Calculated properties

DFT (PBEsol) predicts that Al migration by the interstitial mechanism in zinc-blende InP (F-43m) (path: the lowest for long-range travel, charge +1) (remark: a rival form or path lies close; the same calculation in r2SCAN missed its lab check) has a migration volume (positive if pressure raises the barrier) of -5.8 Å^3, a slope of migration energy vs. tensile biaxial strain in the (001) plane of 21 meV/%, a minimum strain derivative of the migration barrier over orientations, uniaxial stress along [110] (tensile strain positive) of -19 meV/% and a (∂E$_{m}$/∂ε)_max over orientations, uniaxial stress along [110], tension positive of 40 meV/%.

r2SCAN meta-GGA predicts that Cr$_{i}$ diffusion in rhombohedral lanthanum aluminium oxide (path: the lowest for long-range travel, charge +2) (remark: rough, as the host's stress is far from linear; a rival form or path lies close; not checked against measurements) has a migration volume (positive if pressure raises the barrier) of 5.1 Å^3.

r2SCAN meta-GGA gives Ag$_{i}$ diffusion in monoclinic zirconium(IV) oxide (path: the lowest for long-range travel, charge +2) (remark: a rival form or path lies close; not checked against measurements) a migration volume (positive if pressure raises the barrier) of 13.4 Å^3.